According to DFT-LDA, TaMoRuCo2Rh3 (space group Pm) has a computed band gap of 0.00 eV.

According to DFT-LDA, Al6SbPAs4 (space group Cm) has a computed band gap of 1.14 eV.

At the HSE level, TiAl3N4 (100) (space group I4/mmm) (8.2 Å thick) shows a computed band gap of 0.00 eV.

At the HISS level, GaSF (space group Pnnm) shows a computed band gap of 5.24 eV.

According to vdW-DF3-opt2, NaTl2AlF6 (110) (space group Fm-3m) (11.7 Å thick) has a computed band gap of 3.97 eV.

At the HSE06+D3(BJ) level, HfTi2Te4Se2 (space group C2/c) shows a computed band gap of 0.00 eV.

According to DFT-LDA, a sheet of TiSnTaS6 (space group Cm) (2 layers) has a computed band gap of 0.00 eV.

According to HSE, InBi3Te4 (100) (space group I4/mmm) (9.6 Å thick) has a computed band gap of 0.00 eV.